{"compound": "monoclinic HfO2", "space_group": "P2_1/c", "system": "Lu at the Hf position complexed with Zr at the Hf position (LuHf–ZrHf), charge 0, spin 1/2, about C1 symmetry, nucleus: O with 3 Hf at 2.04 to 2.20 Å, 2.69 Å from the atom with the most spin", "method": "HSE06", "principal ¹⁷O hyperfine value (smallest in size) [MHz]": -0.51, "principal ¹⁷O hyperfine value (middle in size) [MHz]": -1.01, "principal ¹⁷O hyperfine value (largest in size) [MHz]": -33.6, "core-polarization part of the isotropic ¹⁷O hyperfine coupling [MHz]": 9.20}
{"compound": "tetragonal SrTiO3", "space_group": "I4/mcm", "system": "Os on Ti's site, charge 0, spin 1, about C1 symmetry, nucleus: O with 1 Os at 1.93 Å, 1 Ti at 2.04 Å and 2 Sr at 2.68 Å, 1.93 Å from the atom with the most spin", "method": "HSE06", "remark": "some of the distortion may be the host's own", "principal ¹⁷O hyperfine value (smallest in size) [MHz]": 9.04, "principal ¹⁷O hyperfine value (middle in size) [MHz]": -11.1, "principal ¹⁷O hyperfine value (largest in size) [MHz]": -12.1, "core-polarization part of the isotropic ¹⁷O hyperfine coupling [MHz]": 10.3}
{"compound": "β-Ga2O3", "space_group": "C2/m", "system": "Ca on Ga's site next to In on Ga's site, charge 0, spin 1/2, on the Ga site with 6 O at a mean 2.00 Å and the Ga site with 6 O at a mean 2.00 Å, about C1 symmetry, nucleus: O with 2 Ga at 1.90 to 2.06 Å and 1 Ca at 2.32 Å, with the most spin", "method": "HSE06", "principal ¹⁷O hyperfine value (smallest in size) [MHz]": 69.6, "principal ¹⁷O hyperfine value (middle in size) [MHz]": 72.7, "principal ¹⁷O hyperfine value (largest in size) [MHz]": -307, "core-polarization part of the isotropic ¹⁷O hyperfine coupling [MHz]": 107}
{"compound": "zircon-type HfSiO4", "system": "Co at the Hf position (CoHf), charge -2, spin 3/2, about Cs symmetry, nucleus: O with 1 Si at 1.60 Å and 1 Hf at 2.03 Å, 2.33 Å from the atom with the most spin, mean of 2 alike", "method": "HSE06", "principal ¹⁷O hyperfine value (smallest in size) [MHz]": -3.91, "principal ¹⁷O hyperfine value (middle in size) [MHz]": -4.20, "principal ¹⁷O hyperfine value (largest in size) [MHz]": -9.57, "core-polarization part of the isotropic ¹⁷O hyperfine coupling [MHz]": 0.91}
{"compound": "monoclinic ZrO2", "system": "Ru at the Zr position (RuZr), charge -1, spin 1/2, about C1 symmetry, nucleus: O with 3 Zr at 2.09 to 2.15 Å, 2.72 Å from the atom with the most spin", "method": "HSE06", "principal ¹⁷O hyperfine value (smallest in size) [MHz]": -16.7, "principal ¹⁷O hyperfine value (middle in size) [MHz]": -16.8, "principal ¹⁷O hyperfine value (largest in size) [MHz]": -33.9, "core-polarization part of the isotropic ¹⁷O hyperfine coupling [MHz]": 4.28}
{"compound": "α-Al2O3", "system": "Rh at the Al position (RhAl), charge -1, spin 1/2, about C1 symmetry, nucleus: O with 3 Al at 1.81 to 1.94 Å and 1 Rh at 2.03 Å, 2.03 Å from the atom with the most spin, mean of 2 alike", "method": "HSE06", "principal ¹⁷O hyperfine value (smallest in size) [MHz]": -7.81, "principal ¹⁷O hyperfine value (middle in size) [MHz]": -8.06, "principal ¹⁷O hyperfine value (largest in size) [MHz]": -14.4, "core-polarization part of the isotropic ¹⁷O hyperfine coupling [MHz]": 0.77}
{"compound": "zircon-type ZrSiO4", "system": "Al at the Si position complexed with F at the O position (AlSi–FO), charge -1, spin 1/2, about Cs symmetry, nucleus: O with 1 Si at 1.62 Å and 2 Zr at 2.14 to 2.27 Å, 2.27 Å from the atom with the most spin", "method": "HSE06", "principal ¹⁷O hyperfine value (smallest in size) [MHz]": 0.24, "principal ¹⁷O hyperfine value (middle in size) [MHz]": 2.14, "principal ¹⁷O hyperfine value (largest in size) [MHz]": 2.28, "core-polarization part of the isotropic ¹⁷O hyperfine coupling [MHz]": -0.05}
{"compound": "HfZrO4", "space_group": "Pc", "system": "Y at the Zr position complexed with the O vacancy (YZr–VO), polar orthorhombic phase, Hf and Zr in alternate (001) planes, charge +2, spin 1/2, on the O site with 1 Hf and 2 Zr at a mean 2.11 Å, about C1 symmetry, nucleus: O with 2 Hf at 2.03 to 2.19 Å and 1 Zr at 2.15 Å, 4.97 Å from the atom with the most spin", "method": "HSE06", "principal ¹⁷O hyperfine value (smallest in size) [MHz]": 0.15, "principal ¹⁷O hyperfine value (middle in size) [MHz]": 0.22, "principal ¹⁷O hyperfine value (largest in size) [MHz]": -10.9, "core-polarization part of the isotropic ¹⁷O hyperfine coupling [MHz]": 3.04}
{"compound": "cubic Y2O3", "space_group": "Ia-3", "system": "Cl at the O position (ClO), charge -1, spin 1, about C1 symmetry, nucleus: O with 4 Y at 2.23 to 2.28 Å, 6.76 Å from the atom with the most spin", "method": "HSE06", "principal ¹⁷O hyperfine value (smallest in size) [MHz]": -6.22, "principal ¹⁷O hyperfine value (middle in size) [MHz]": -6.44, "principal ¹⁷O hyperfine value (largest in size) [MHz]": -11.9, "core-polarization part of the isotropic ¹⁷O hyperfine coupling [MHz]": 1.19}
{"compound": "rutile TiO2", "system": "Ru at the Ti position (RuTi), charge +3, spin 1/2, about Cs symmetry, nucleus: O with 3 Ti at 1.84 to 2.01 Å, 4.6 Å from the atom with the most spin, mean of 4 alike", "method": "HSE06", "principal ¹⁷O hyperfine value (smallest in size) [MHz]": -0.29, "principal ¹⁷O hyperfine value (middle in size) [MHz]": -0.35, "principal ¹⁷O hyperfine value (largest in size) [MHz]": -2.01, "core-polarization part of the isotropic ¹⁷O hyperfine coupling [MHz]": 0.34}
{"compound": "MgO", "space_group": "Fm-3m", "system": "Nb on Mg's site, charge +1, spin 1, about D4h symmetry, nucleus: O with 1 Nb at 2.11 Å and 5 Mg at 2.12 to 2.15 Å, 2.11 Å from the atom with the most spin, mean of 4 alike", "method": "HSE06", "principal ¹⁷O hyperfine value (smallest in size) [MHz]": 3.41, "principal ¹⁷O hyperfine value (middle in size) [MHz]": 4.47, "principal ¹⁷O hyperfine value (largest in size) [MHz]": -7.31, "core-polarization part of the isotropic ¹⁷O hyperfine coupling [MHz]": 1.69}
{"compound": "hexagonal GeO2", "system": "N at the O position complexed with N at the O position (NO–NO), charge +1, spin 1/2, about C1 symmetry, nucleus: O with 2 Ge at 1.72 to 1.75 Å, 3.66 Å from the atom with the most spin", "method": "HSE06", "principal ¹⁷O hyperfine value (smallest in size) [MHz]": -2.44, "principal ¹⁷O hyperfine value (middle in size) [MHz]": -2.54, "principal ¹⁷O hyperfine value (largest in size) [MHz]": -7.50, "core-polarization part of the isotropic ¹⁷O hyperfine coupling [MHz]": 1.14}